Ba2SrRuS6 [R-3] by DFT-r2SCAN (remark: not the ground state; doubtful) → atomic volume 26.5 Å³/atom
In4BiSb2Se [I-42m] by BEEF-vdW → atomic volume 38.4 Å³/atom
CaOsPtSi2 [I-4m2] by DFT-HSE06 → calculated band gap E_g 0.00 eV
BaRhCl6 [R-3m] by DFT-PBEsol → lowest zone-center optical phonon frequency (negative if imaginary) -41.15 cm⁻¹
CoAl4 [R-3m] by WC → electronic DOS in a window of about ±0.2 eV centered on the Fermi energy 0.485 states/eV per atom, spin polarization P close to the Fermi level -15.76 %, largest on-site spin moment 0.620 μB
TaIrAuNi [I-4m2] by DFT-PBEsol → bulk modulus B 269 GPa
Li2InAlSe4 [I-4] by PET-OMat-S (machine-learned potential) → E_form -0.99 eV per atom
In4AlPAs4 [Imm2], at 1.5 GPa by DFT-HSE06 → length of lattice vector a 4.194 Å, unit-cell parameter b 4.194 Å, cell parameter along the c axis 29.70 Å, crystal density 5.194 g/cm³, ⟨d_NN⟩ 2.550 Å, minimum first-shell coordination distance d_min of In 2.549 Å
TaPd6Al [P4/mmm] by DFT-PBEsol (remark: without LO-TO splitting) → highest optical phonon frequency at Γ 238 cm⁻¹
B4NP2As [Cm] by DFT-r2SCAN (remark: doubtful) → ε_s 19.7
Mg2CdZnO4 [Amm2] by r²SCANh+SOC → calculated band gap E_g 2.64 eV
theta-MnN [I4/mmm], +2.4% biaxial strain in the (001) plane by DFT (LDA) → net magnetic moment μ 0.00 μB per atom
ZrRhPdAu [Pmmm], +1.6% uniaxial strain parallel to [010] by DFT (LDA) → electronic DOS in a window of about ±0.2 eV centered on the Fermi energy 0.189 states/eV per atom, mean carrier speed at the Fermi energy 3.753 10⁵ m/s, E(ε) − E(0) 2.428 meV/atom, uniaxial stress σ (positive in tension) 3.247 GPa
Si2Se3S [C2] by DFT-PBEsol → atomic volume 24.5 Å³/atom
PtAg3 [Pm-3m], +3% uniaxial strain along [111] by DFT-HSE06 (remark: doubtful: differences from other cells or methods may come from unequal k-meshes, smearings or other settings) → lowest zone-center optical phonon frequency (negative if imaginary) 101.9 cm⁻¹
stannite CuZn2InS4 by DFT-r2SCAN → lowest zone-center optical phonon frequency (negative if imaginary) 82.65 cm⁻¹